rev-vdW-DF2 gives the F in-diffusion saddle point at the (111)-oriented Mo surface (F overlayer of 5.8 nm⁻² (3/cell), least-bound adatom between its lowest-energy sites at depth ≤ 2.15 Å and at 2.15–4.3 Å, the rest remaining on the surface) a height of F above the clean surface's top atoms of -3.15 Å, a distance from F to the nearest Mo of 2.00 Å, a distance from F to the nearest other F of the layer of 5.46 Å and a Bader charge of F of -0.82 e. rev-vdW-DF2 predicts that an interstitial F atom beneath the IrSi(011) surface with Si termination (b < a < c setting, F coverage 1.3 nm⁻², lowest-energy site 2.15–4.3 Å deep) (remark: a whole plane shifted sideways, so it may depend on the slab's size) has a height of F above the clean surface's top atoms of -4.41 Å, a distance from F to the nearest Si of 1.71 Å and a Bader charge of F of -0.85 e.